r²SCAN + SOC predicts that electrons in Zr2Pd2InSb [I-42d] (remark: The undoped crystal's own electrons and holes change the coefficient by 10 μV/K or more up to 10¹⁸ per cm³ at 600 K and up to 10¹⁹ at 900 K, and the second set's often at heavier doping and lower temperature too. Those values hang on the gap, and on giving electrons and holes the same relaxation time. HSE06 gives these bands a gap of 0.63 eV) has a thermopower at 600 K for a doping level of 1e+18 cm⁻³ of -360 μV/K, a thermopower at 600 K for a doping level of 1e+19 cm⁻³ of -439 μV/K, a thermopower at 600 K for a doping level of 1e+20 cm⁻³ of -254 μV/K and a thermopower at 600 K for a doping level of 1e+21 cm⁻³ of -88 μV/K.

HSE06 + SOC predicts that holes in Cu2BeSiS4 [I-42m] has a thermopower at 600 K for a doping level of 1e+18 cm⁻³ of 655 μV/K, a thermopower at 600 K for a doping level of 1e+19 cm⁻³ of 457 μV/K, a thermopower at 600 K for a doping level of 1e+20 cm⁻³ of 266 μV/K and a thermopower at 600 K for a doping level of 1e+21 cm⁻³ of 122 μV/K.

HSE06 + SOC predicts that electron carriers in ScYO3 [#194] has a thermopower at 600 K for a doping level of 1e+18 cm⁻³ of -692 μV/K, a thermopower at 600 K for a doping level of 1e+19 cm⁻³ of -493 μV/K, a thermopower at 600 K for a doping level of 1e+20 cm⁻³ of -295 μV/K and a thermopower at 600 K for a doping level of 1e+21 cm⁻³ of -103 μV/K.

r²SCAN + SOC gives electron carriers in Cd2HgS3 [#9] a thermopower at 600 K for a doping level of 1e+18 cm⁻³ of -314 μV/K, a thermopower at 600 K for a doping level of 1e+19 cm⁻³ of -141 μV/K and a thermopower at 600 K for a doping level of 1e+20 cm⁻³ of -47 μV/K.

r²SCAN + SOC predicts that electron carriers in SrB2S4 [#148] has a thermopower at 600 K for a doping level of 1e+18 cm⁻³ of -745 μV/K, a thermopower at 600 K for a doping level of 1e+19 cm⁻³ of -546 μV/K, a thermopower at 600 K for a doping level of 1e+20 cm⁻³ of -348 μV/K and a thermopower at 600 K for a doping level of 1e+21 cm⁻³ of -153 μV/K.

HSE06 + SOC predicts that electron carriers in BiRhZr [#216] has a thermopower at 600 K for a doping level of 1e+18 cm⁻³ of -743 μV/K, a thermopower at 600 K for a doping level of 1e+19 cm⁻³ of -545 μV/K, a thermopower at 600 K for a doping level of 1e+20 cm⁻³ of -347 μV/K and a thermopower at 600 K for a doping level of 1e+21 cm⁻³ of -156 μV/K.

r²SCAN + SOC gives electron carriers in Nb2Li6O7 [#2] (remark: The undoped crystal's own electrons and holes change the coefficient by 10 μV/K or more up to 10¹⁹ per cm³ at 600 K and up to 10²⁰ at 900 K, and the second set's often at heavier doping and lower temperature too. Those values, of which some even have their sign reversed, hang on the gap, and on giving electrons and holes the same relaxation time. r2SCAN usually makes a gap too narrow. HSE06 gives these bands a gap of 1.28 eV) a thermopower at 600 K for a doping level of 1e+18 cm⁻³ of -16 μV/K, a thermopower at 600 K for a doping level of 1e+19 cm⁻³ of -299 μV/K, a thermopower at 600 K for a doping level of 1e+20 cm⁻³ of -214 μV/K and a thermopower at 600 K for a doping level of 1e+21 cm⁻³ of -88 μV/K.

r²SCAN + SOC predicts that electron carriers in RuMg2Na2H8 [#55] has a thermopower at 600 K for a doping level of 1e+18 cm⁻³ of -645 μV/K, a thermopower at 600 K for a doping level of 1e+19 cm⁻³ of -446 μV/K, a thermopower at 600 K for a doping level of 1e+20 cm⁻³ of -249 μV/K and a thermopower at 600 K for a doping level of 1e+21 cm⁻³ of -81 μV/K.

HSE06 + SOC predicts that holes in BeMgSi2As4 [#82] has a thermopower at 600 K for a doping level of 1e+18 cm⁻³ of 605 μV/K, a thermopower at 600 K for a doping level of 1e+19 cm⁻³ of 409 μV/K, a thermopower at 600 K for a doping level of 1e+20 cm⁻³ of 226 μV/K and a thermopower at 600 K for a doping level of 1e+21 cm⁻³ of 98 μV/K.

HSE06 + SOC gives holes in PtMgBi2O6 [#14] a thermopower at 600 K for a doping level of 1e+18 cm⁻³ of 725 μV/K, a thermopower at 600 K for a doping level of 1e+19 cm⁻³ of 527 μV/K, a thermopower at 600 K for a doping level of 1e+20 cm⁻³ of 332 μV/K and a thermopower at 600 K for a doping level of 1e+21 cm⁻³ of 158 μV/K.

r²SCAN + SOC gives holes in Ti2CeO6 [#15] a thermopower at 600 K for a doping level of 1e+18 cm⁻³ of 813 μV/K, a thermopower at 600 K for a doping level of 1e+19 cm⁻³ of 615 μV/K, a thermopower at 600 K for a doping level of 1e+20 cm⁻³ of 417 μV/K and a thermopower at 600 K for a doping level of 1e+21 cm⁻³ of 224 μV/K.

HSE06 + SOC gives electron carriers in Li4O3H3Cl [#11] a thermopower at 600 K for a doping level of 1e+18 cm⁻³ of -520 μV/K, a thermopower at 600 K for a doping level of 1e+19 cm⁻³ of -324 μV/K and a thermopower at 600 K for a doping level of 1e+20 cm⁻³ of -144 μV/K.

HSE06 + SOC gives holes in C6H6CuN5 [#59] a thermopower at 600 K for a doping level of 1e+18 cm⁻³ of 782 μV/K, a thermopower at 600 K for a doping level of 1e+19 cm⁻³ of 583 μV/K, a thermopower at 600 K for a doping level of 1e+20 cm⁻³ of 385 μV/K and a thermopower at 600 K for a doping level of 1e+21 cm⁻³ of 184 μV/K.

r²SCAN + SOC gives electron carriers in BiLaO4 [#88] a thermopower at 600 K for a doping level of 1e+18 cm⁻³ of -497 μV/K, a thermopower at 600 K for a doping level of 1e+19 cm⁻³ of -302 μV/K, a thermopower at 600 K for a doping level of 1e+20 cm⁻³ of -130 μV/K and a thermopower at 600 K for a doping level of 1e+21 cm⁻³ of -41 μV/K.

r²SCAN + SOC predicts that electron carriers in Mo2BaK2O8 [#166] has a thermopower at 600 K for a doping level of 1e+18 cm⁻³ of -795 μV/K, a thermopower at 600 K for a doping level of 1e+19 cm⁻³ of -597 μV/K, a thermopower at 600 K for a doping level of 1e+20 cm⁻³ of -399 μV/K and a thermopower at 600 K for a doping level of 1e+21 cm⁻³ of -204 μV/K.

r²SCAN + SOC predicts that holes in ThCl4 [I41/a] has a thermopower at 600 K for a doping level of 1e+18 cm⁻³ of 608 μV/K, a thermopower at 600 K for a doping level of 1e+19 cm⁻³ of 411 μV/K, a thermopower at 600 K for a doping level of 1e+20 cm⁻³ of 225 μV/K and a thermopower at 600 K for a doping level of 1e+21 cm⁻³ of 102 μV/K.

r²SCAN + SOC predicts that holes in zavaritskite (BiOF) [#129] has a thermopower at 600 K for a doping level of 1e+18 cm⁻³ of 759 μV/K, a thermopower at 600 K for a doping level of 1e+19 cm⁻³ of 561 μV/K, a thermopower at 600 K for a doping level of 1e+20 cm⁻³ of 363 μV/K and a thermopower at 600 K for a doping level of 1e+21 cm⁻³ of 173 μV/K.

HSE06 + SOC gives electron carriers in V2Ta2PbO11 [#166] a thermopower at 600 K for a doping level of 1e+18 cm⁻³ of -648 μV/K, a thermopower at 600 K for a doping level of 1e+19 cm⁻³ of -452 μV/K, a thermopower at 600 K for a doping level of 1e+20 cm⁻³ of -266 μV/K and a thermopower at 600 K for a doping level of 1e+21 cm⁻³ of -135 μV/K.

r²SCAN + SOC predicts that holes in high tridymite (SiO2) has a thermopower at 600 K for a doping level of 1e+18 cm⁻³ of 817 μV/K, a thermopower at 600 K for a doping level of 1e+19 cm⁻³ of 619 μV/K, a thermopower at 600 K for a doping level of 1e+20 cm⁻³ of 420 μV/K and a thermopower at 600 K for a doping level of 1e+21 cm⁻³ of 222 μV/K.

r²SCAN + SOC predicts that electron carriers in BeRh5Mg2B2 [#127] (remark: The undoped crystal's own electrons and holes change the coefficient by 10 μV/K or more up to 10²¹ per cm³ at 300 K, up to 10²¹ at 600 K and up to 10²¹ at 900 K, and the second set's often at heavier doping and lower temperature too. Those values, of which some even have their sign reversed, hang on the overlap, and on giving electrons and holes the same relaxation time. r2SCAN can close a real gap) has a thermopower at 600 K for a doping level of 1e+18 cm⁻³ of 4 μV/K, a thermopower at 600 K for a doping level of 1e+19 cm⁻³ of 4 μV/K, a thermopower at 600 K for a doping level of 1e+20 cm⁻³ of 4 μV/K and a thermopower at 600 K for a doping level of 1e+21 cm⁻³ of 5 μV/K.

HSE06 + SOC gives holes in CuBiOS [#129] a thermopower at 600 K for a doping level of 1e+18 cm⁻³ of 736 μV/K, a thermopower at 600 K for a doping level of 1e+19 cm⁻³ of 538 μV/K, a thermopower at 600 K for a doping level of 1e+20 cm⁻³ of 341 μV/K and a thermopower at 600 K for a doping level of 1e+21 cm⁻³ of 158 μV/K.

r²SCAN + SOC gives holes in CsMgH3 [R-3m] a thermopower at 600 K for a doping level of 1e+18 cm⁻³ of 731 μV/K, a thermopower at 600 K for a doping level of 1e+19 cm⁻³ of 532 μV/K, a thermopower at 600 K for a doping level of 1e+20 cm⁻³ of 335 μV/K and a thermopower at 600 K for a doping level of 1e+21 cm⁻³ of 147 μV/K.

HSE06 + SOC gives holes in YBiO4 [I41/a] a thermopower at 600 K for a doping level of 1e+18 cm⁻³ of 876 μV/K, a thermopower at 600 K for a doping level of 1e+19 cm⁻³ of 678 μV/K, a thermopower at 600 K for a doping level of 1e+20 cm⁻³ of 479 μV/K and a thermopower at 600 K for a doping level of 1e+21 cm⁻³ of 281 μV/K.

r²SCAN + SOC predicts that electron carriers in SrBa8B6N12 [#221] has a thermopower at 600 K for a doping level of 1e+18 cm⁻³ of -601 μV/K, a thermopower at 600 K for a doping level of 1e+19 cm⁻³ of -406 μV/K, a thermopower at 600 K for a doping level of 1e+20 cm⁻³ of -234 μV/K and a thermopower at 600 K for a doping level of 1e+21 cm⁻³ of -98 μV/K.